First-principles data

## RbFeSi3O8 [P-1]
r2SCAN+U shifted to the HSE06 gap results
onset of direct absorption at 1 per μm: 5.00 eV
calculated onset above band gap: 0.12 eV
onset of direct absorption at 10 per μm: 5.14 eV
direct absorption at 589 nm: 0.00 per μm
efficiency of an ideal solar cell 0.5 μm thick by direct absorption: 0.0 %

## tetragonal Zn3Pt2Pd [P4/mmm]
DFT-r2SCAN results
unscreened plasma energy of free electrons: 7.26 eV
least unscreened plasma energy over polarisations: 6.54 eV
lowest plasmon: 15.94 eV
plasmonic quality −ε1/ε2 at 633 nm: 0.39
sunlight absorbed by an opaque piece: 34 %
daylight through a 10 nm film: 33 %

## orthorhombic Cu3ScLa [Cmcm]
DFT-r2SCAN results
calculated band gap: 0.0 eV

## trigonal RuNiBa3SbO9 [P-3m1]
r2SCAN+U results
nearest neighbours (Ru–O): 1.89 Å
nearest neighbours (Sb–O): 1.94 Å
nearest neighbours (Ni–O): 2.08 Å
nearest neighbours (Ba–O): 2.88 Å

## L12 Au3Li
DFT-r2SCAN results
reflectance (450 nm): 45 %
reflectance (550 nm): 70 %
reflectance (633 nm): 88 %
reflectance (650 nm): 89 %

## Fe7Ni [Im-3m]
DFT-r2SCAN results
unscreened plasma energy of free electrons: 5.92 eV
lowest plasmon: 7.11 eV
plasmonic quality −ε1/ε2 at 633 nm: 0.19
sunlight absorbed by an opaque piece: 37 %
daylight through a 10 nm film: 24 %
mean interband ε2 from 800 to 2500 nm: 31

## Sr10FeRu4O20 [I4/m]
r2SCAN+U results
site moments (Fe): 3.91 μB
site moments (Ru): 1.23 μB

## AuHfN [I4/mmm]
DFT-r2SCAN results
permittivity at 633 nm (ε1): -0.74
permittivity at 633 nm (ε2): 6.5

## orthorhombic CuTl2Cl3F [Immm]
r2SCAN+U results
energy above hull: 17 meV/atom
density: 5.88 g/cm³
formation energy with spin-orbit coupling: -1.169 eV/atom

## Mg2Ni3Sn2 [R3m]
DFT-r2SCAN results
states at Fermi level with spin-orbit coupling: 0.50 per eV per atom

## tetragonal IrNiLaAs2 [P4/nmm]
DFT-r2SCAN results
field gradient Vzz (La): 2.70 ×10²¹ V/m²
field gradient's asymmetry (La): 0.00
quadrupole coupling size (La): 13.4 MHz
highest NQR line (La): 2.88 MHz
field gradient Vzz (Ni): -1.00 ×10²¹ V/m²
field gradient's asymmetry (Ni): 0.00

## orthorhombic GaCu2Se3 [Imm2]
DFT-r2SCAN results
shear modulus: 25.2 GPa
Young's modulus: 67.6 GPa
Poisson ratio: 0.34
density: 5.65 g/cm³
hydrostatic bulk modulus: 71.4 GPa
universal anisotropy index: 0.97